wurtzite ZnO (P6_3mc, #186), complex of an Ag substitutional on Zn and an Al substitutional on Zn, charge +1, spin 1/2, about C1 symmetry
functional: HSE06
spin population summed over all Ag atoms: 0.42 electrons
spin population summed over all Al atoms: 0.00 electrons
spin population summed over all O atoms: 0.56 electrons
spin population summed over all Zn atoms: 0.02 electrons

monoclinic HfO2 (P21/c), interstitial Ag, charge 0, spin 1/2, about C1 symmetry
functional: HSE06
remark: this charge is never the stable one
spin population summed over all Ag atoms: 0.22 electrons
spin population summed over all Hf atoms: 0.39 electrons
spin population summed over all O atoms: 0.39 electrons